First-principles data

crystal, case, theory, remark, result
the reaction AlH2(Me-amd)* → AlH2* + Me-amd* on Rh(111), "Me-amd: N,N'-dimethylacetamidinate", RPBE//rev-vdW-DF2, a bond is so stretched that an adsorbate may be little more than its pieces, forward activation barrier from the adsorbed reactant 1.50 eV
surface reaction Al(CH₃CH(CH₂)CH₃)2(Me-amd)(ads) → Al(CH₃CH(CH₂)CH₃)2(ads) + Me-amd(ads) on IrAl(110) with Al/Ir termination, "Me-amd: N,N'-dimethylacetamidinate", rev-vdW-DF2, this method missed its lab check; the saddle has no imaginary mode on a rigid slab, "forward activation barrier from the adsorbed reactant 0.12 eV; transition-state level on the energy profile, with the gas-phase reactant as zero -2.21 eV"
dissociation of adsorbed C₂H₄ into 2 adsorbed CH₂ on the Si-terminated NiSi₂(111) surface, -, optB88-vdW//rev-vdW-DF2, "the same calculation in rev-vdW-DF2 missed its lab check; the barrier may be too low, as DFT didn't follow the whole path", "forward activation barrier from the adsorbed reactant 1.69 eV; transition-state level on the energy profile, with the gas-phase reactant as zero 0.55 eV"
surface reaction CH₃CH(CH₂)NC(CH₂)NC(CH₃)CH₃_ads → CH₃CH(CH₂)NC(CH₂)N_ads + CH₃CCH₃_ads at the Ni/Si-terminated (111) surface of NiSi, -, optB88-vdW//rev-vdW-DF2, the same calculation in rev-vdW-DF2 missed its lab check; the surface itself rearranges, forward activation barrier from the adsorbed reactant 0.77 eV